Calculated properties

formula  symmetry  case  functional  remark  result
bare m-ZrO<sub>2</sub>(-111)  -  reaction SiH2Cl2 → SiH2Cl* + Cl* (dissociative adsorption), periodic cell with a 1.33 nm² cross section  r²SCAN+rVV10  this method missed its lab check on barriers; a lower path may exist; no saddle was found; the barrier from the intact adsorbed state is unknown  activation barrier (from the start of the path) 0.00 eV
amorphous indium gallium zinc oxide with an atomic ratio of In:Ga:Zn = 1:1:2  -  O atom (bonded to 1 In, 1 Ga and 1 Zn; 2.75 Å from the defect) at an O vacancy holding one H (charge +1; as H on metal; the missing O was bonded to 2 Ga and 1 Zn; nearest metals Ga at 1.8 Å, Zn at 2.2 Å, Ga at 2.9 Å, Zn at 3.1 Å and Zn at 3.2 Å)  DFT (r2SCAN)  such values missed their lab check; a learned potential made the glass; includes a lasting rearrangement of the glass  quadrupole coupling C_Q of ¹⁷O 5.96 MHz; field-gradient asymmetry η 0.38
Si substitutional at the Se site of freestanding single-layer 1T-SnSe<sub>2</sub>  -  -  hybrid DFT (HSE06)  the carrier is lower when delocalised; one charge is never the lowest in HSE06 (negative U); such values missed their lab check  transition level above valence band (-1/-2) 2.04 eV; transition level below conduction band (-1/-2) -0.52 eV; transition level relative to the vacuum level (-1/-2) -4.54 eV
interstitial hydrogen in amorphous indium tungsten zinc oxide (In:W:Zn = 3:1:2)  -  number of atoms: 155, sample index: 3  r²SCAN + transition-state theory  a learned potential made the glass; not checked against measurements  ratio of the proton's diffusivity to the deuteron's (at 100 °C) 2.7; ratio of the proton's diffusivity to the deuteron's (at 200 °C) 2.3; ratio of the proton's diffusivity to the deuteron's (at 300 °C) 2.0; ratio of the proton's diffusivity to the deuteron's (at 400 °C) 1.9
interstitial Cu at the Σ3 (112)[1-10] symmetric tilt grain boundary in rock-salt TiN  -  area per solute atom of 0.88 nm²  DFT (PBEsol)  not checked against measurements  segregation energy from an interstitial site in bulk TiN (negative if bound) (most stable site) -6.13 eV
rhodium aluminide  Pm-3m  phosphorus trapped by the aluminum vacancy, P coordinated by 8 Rh and 6 Al  PBEsol on rescaled r²SCAN geometries  not checked against measurements; the small cell strains the interstitial, raising its energy  binding energy of interstitial P to the vacancy (positive if they attract, without zero-point energy) 5.32 eV; binding energy of interstitial P to the vacancy (positive if they attract, with zero-point energy from r2SCAN) 5.36 eV
vacant O site near the boundary between non-crystalline HfO<sub>2</sub> and non-crystalline Al<sub>2</sub>O<sub>3</sub>  -  layer: amorphous Al<sub>2</sub>O<sub>3</sub>, distance from interface 1: 0.9 Å, bonded atoms: 2 Al + 1 Hf, Fermi level: VBM of a-HfO<sub>2</sub>, reference: O<sub>2</sub> molecules  DFT (r2SCAN)  one site in one model; not checked against measurements  formation energy (charge +1) 4.27 eV; formation energy (charge 0) 6.93 eV
hydroxylated α-quartz SiO<sub>2</sub>(0001) with 9.7 geminal Si–OH per nm²  -  band of the rock of CH3 bonded to Si (the highest in wavenumber of 3 such; 3 modes per cell) at the reacting site after the step O-H* + SiMe3(NMe2) → O-SiMe3* + HNMe2, lateral cell size 1.4 nm²  r²SCAN+rVV10  such values missed their lab check in r2SCAN+rVV10; the product may have lower forms  harmonic wavenumber (intensity-weighted mean) 868 cm-1; harmonic wavenumber with D in place of H 759 cm-1